Calculated properties

When gaseous Al(EtCp)I2 (10 Pa in 100 Pa of N2) is calculated with unimolecular rate theory on ωB97M(2)//PBE0-D3(BJ) (remark: the same calculation in ωB97M-V missed its lab check on main-group rates; faster routes may be missing), the log₁₀ k_uni,tot (s⁻¹), upper bound for one-step decomposition at T = 100 °C is -14.1, the log₁₀ k_uni,tot (s⁻¹), upper bound for one-step decomposition at T = 200 °C is -8.3, the log₁₀ k_uni,tot (s⁻¹), upper bound for one-step decomposition at T = 300 °C is -4.5, the log₁₀ k_uni,tot (s⁻¹), upper bound for one-step decomposition at T = 400 °C is -1.9 and the conservative (lower-bound) decomposition temperature, total one-step unimolecular rate of 0.01 s⁻¹ is 395 °C.
We ran LAK on r2SCAN geometries on a Zn atom (with a share of the trapped electrons; neighbours O at 1.95, 1.99 and 2.11 Å; nearest metal Ga at 2.34 Å; 3.88 Å from the defect) at interstitial H (charge -1; as a hydroxyl; nearest metals Zn at 2.3 Å, Zn at 2.4 Å, Ga at 2.5 Å, Ga at 2.6 Å and In at 2.6 Å) in amorphous multicomponent oxide with In, Ga and Zn cations in a mole ratio of 3:1:1 (remark: such values missed their lab check; a learned potential made the glass; it may ionize in a larger cell; metals trap two of the electrons, and in HSE06 such forms are almost never as stable as charge +1) and found that its C_Q (e²qQ/h) of ⁶⁷Zn is 21.6 MHz and its quadrupolar asymmetry is 0.80.
We ran HSE06 on r2SCAN geometries on an In atom (neighbours O at 2.09, 2.11, 2.14, 2.14 and 2.29 Å; nearest metal Ga at 3.08 Å; 3.05 Å from the defect) at an O vacancy holding two H (charge +1; as H2; the missing O was bonded to 1 Ga and 2 Zn; nearest metals Ga at 1.8 Å, Zn at 2.6 Å, Zn at 2.8 Å, In at 3.1 Å and Ga at 3.7 Å) in InGaZnO4 in a low-density amorphous state at 4.75 g/cm³ (remark: not checked against measurements; a learned potential made the glass; the structure isn't a minimum in HSE06; this method's Ga and In couplings were 30 to 70% too small in two measured radicals; the isotropic part lacks core polarization; this form is never the stable one in HSE06) and found that its isotropic ¹¹⁵In HFCC is -17.0 MHz, its smallest-magnitude principal value of the ¹¹⁵In hyperfine tensor is -13.8 MHz, its intermediate-magnitude principal value of the ¹¹⁵In hyperfine tensor is -17.8 MHz and its largest-magnitude eigenvalue of the In-115 hyperfine matrix is -19.3 MHz.
We ran HSEsol on Ti on Ga's site in wurtzite GaN (P63mc) (in its lowest form at each charge) (remark: not checked against measurements) and found that its ΔV_rel (q = +1, EF = EV) is 1.7 Å3, its V_rel (q = +1, EF = CBM) is 7.6 Å3, its ∂E^f/∂ε_biax, (001) plane, tensile ε > 0, q = +1, EF = VBM is -83 meV/% and its ∂E_form/∂ε for [100] uniaxial loading with free lateral relaxation, tensile strain positive, charge +1, Fermi energy at the VBM is -28 meV/%.